First-principles data

Task: estimate the r²SCAN result for LuTeH (P-6m2).
Answer: ΔHf -1.20 eV atom⁻¹

Task: estimate the HSE result for a Cs1 Li1 O4 Se1(110) slab (F4̄3m, no. 216) (5.8 Å thick film).
Answer: calculated minimum direct band gap 5.927 eV

Task: estimate the GGA-PBEsol result for an Ag1 Y4(101) slab (I4/mmm, no. 139) (6.9 Å thick film).
Answer: specific surface energy 1.17 J m-2

Task: estimate the HSE result for Bi1 La1 Na2 Te4 (P2/m, no. 10).
Answer: calculated largest Eg near the Fermi energy 1.823 eV and calculated occupied-unoccupied gap 1.823 eV

Task: estimate the HISS+SOC result for a Co1 Sn1 Y1(100) slab (Pnma, no. 62) (7.2 Å thick film).
Answer: calculated electronic band gap 0.00 eV

Task: estimate the HSE result for an Al1 Ir1 Mn1 Nb1(110) slab (F4̄3m, no. 216) (10.7 Å thick film).
Answer: largest on-site spin moment 4.222 μB

Q: What does HSE give for a (100) film of Pt8Al (about 8 Å thick ({110} on the underlying cubic axes), with Cu for the outermost Pt)?
A: The calculated electronic band gap is 0.00 eV.

Task: estimate the r²SCAN result for a B1 Pt1 V1(001) slab (Cmcm, no. 63) (10.2 Å thick film).
Answer: electron work function 4.56 eV